DFT results

Calculations on Pd3Pt2Sb [Cmmm] with DFT-r2SCAN yield an elastic constant C11 of 231 GPa, an elastic constant C12 of 180 GPa, an elastic constant C13 of 163 GPa, an elastic constant C22 of 228 GPa, an elastic constant C23 of 193 GPa and an elastic constant C33 of 231 GPa.

With DFT-r2SCAN, we obtain for V6Al2Sn [C2/m] an elastic constant C11 of 245 GPa, an elastic constant C12 of 93.5 GPa, an elastic constant C13 of 51.9 GPa, an elastic constant C22 of 136 GPa, an elastic constant C23 of 74.2 GPa and an elastic constant C33 of 206 GPa.

With DFT-r2SCAN, we obtain for TiNiAl2 [P4/mmm, No. 123] an elastic constant C11 of 223 GPa, an elastic constant C12 of 94.7 GPa, an elastic constant C13 of 115 GPa, an elastic constant C33 of 197 GPa, an elastic constant C44 of 131 GPa and an elastic constant C66 of 95.3 GPa.

Calculations on NiMn4O8 [C2/m, No. 12] with r2SCAN+U yield an elastic constant C46 of 4.5 GPa.